Calculated properties

Within r²SCAN molecular dynamics, one impact of a neutral 15 eV Ar atom on initially bare W(110) after adding 14.2 F per nm² (incident along the normal, on a line that passes 1.68 Å from F 1.6 Å above the top and 1.37 Å from F 1.3 Å above the top, slab at 0 K) (remark: not checked against measurements; one trajectory, not a mean) is found to have a N_broken (slab bonds, final) of 0.00.